{"formula": "hexagonal zinc metatitanate", "xc": "SG4", "static dielectric constant ε0": 25.4, "lab value": "static permittivity 20 (at 1 MHz)"}
{"formula": "RbIrS₂", "sg": "R3̄m", "case": "in the KIrS₂ lattice", "xc": "r2SCAN meta-GGA", "static dielectric constant ε0": 9.4}
{"formula": "Ag₃InGa₂O₆", "sg": "C2/m", "xc": "r2SCAN+D4", "remark": "doubtful", "static dielectric constant ε0": 10.0}
{"formula": "AgAlSiTe₄", "sg": "I4̄", "xc": "DFT (PBEsol)", "static dielectric constant ε0": 12.6}